Mg2 N4 Si1 Sn1 [I-4, #82], +0.8% uniaxial deformation along [001] | GGA-PBE | mean lateral strain ε_lat: -0.309 %
wurtzite gallium nitride [P6_3mc, #186], -1% uniaxial deformation along [0001] | GGA-PBEsol | mean lateral strain ε_lat: 0.198 %
Sc2O3 [R3m], +1.2% uniaxial strain along [11-20] | GGA-PBEsol | mean lateral strain ε_lat: -0.476 %
Al4P3Sb [R3m], -1% uniaxial strain along [0001] | GGA-PBE | mean lateral strain ε_lat: 0.208 %
gray antimony (Sb), +1% uniaxial deformation along [11-20] | GGA-PBE | mean lateral strain ε_lat: -0.337 %
Ge5 Sn3 [P3m1, #156], -1.2% uniaxial deformation along [0001] | GGA-PBE | mean lateral strain ε_lat: 0.218 %
B2 O7 Sr1 Ti2 [R32, #155], +3% uniaxial deformation along [11-20] | GGA-PBEsol | mean lateral strain ε_lat: -1.241 %
Au3 Co2 In3 [P3m1, #156], -1.5% uniaxial deformation along [0001] | rVV10 | mean lateral strain ε_lat: 0.729 %
alpha-cristobalite SiO2 [P41212], -2% uniaxial strain along [110] | GGA-PBE | mean lateral strain ε_lat: -0.029 %
SnGe [P63mc], +1.6% uniaxial strain along [11-20] | GGA-PBE | mean lateral strain ε_lat: -0.335 %
Au3 Cu1 Sn4 [P-3m1, #164], +1.6% uniaxial deformation along [1-100] | GGA-PBEsol | mean lateral strain ε_lat: -0.630 %
ScAlO3 (scandium aluminate) [R3m, #160], +2% uniaxial deformation along [11-20] | GGA-PBEsol | mean lateral strain ε_lat: -0.673 %
Ga4 Pb1 Si1 [R3m, #160], +2% uniaxial deformation along [0001] | GGA-PBEsol | mean lateral strain ε_lat: -0.698 %
tetragonal lead titanate, -1.5% uniaxial deformation along [110] | GGA-PBE | mean lateral strain ε_lat: 0.766 %
Co5 Pd3 [P-6m2, #187], +0.5% uniaxial deformation along [0001] | GGA-PBE | mean lateral strain ε_lat: -0.132 %
Cd1 Hg1 Se1 Te1 [R3m, #160], -0.5% uniaxial deformation along [0001] | GGA-PBEsol | mean lateral strain ε_lat: 0.158 %